Computed values

## CH3CO(a) → CH3C(a) + O(a) on the Mo(321) facet
harmonic transition-state theory on rev-vdW-DF2 results
remark: this method missed its lab check on barriers
log10 k_fwd (s⁻¹) at 200 °C: 10.6
log10 k_fwd (s⁻¹) at 300 °C: 11.0
log10 k_fwd (s⁻¹) at 400 °C: 11.3
log10 of the backward rate constant in site⁻¹ s⁻¹ at 300 °C and unit coverages: -2.3

## CH3C(CH2)C(CH2)(CH3)O* + O* -> CH3C(CH2)(O)C(CH2)CH2* + OH* on Ru (10-11)
harmonic transition-state theory on optB88-vdW//rev-vdW-DF2 results
remark: the same calculation in rev-vdW-DF2 missed its lab check on barriers
log10 of the forward reaction rate per site in s⁻¹ at unit coverages and 200 °C: -1.3
log10 of the forward reaction rate per site in s⁻¹ at unit coverages and 300 °C: 1.2
log10 of the forward reaction rate per site in s⁻¹ at unit coverages and 400 °C: 3.0
log10 of the backward rate constant in site⁻¹ s⁻¹ at 300 °C and unit coverages: 2.5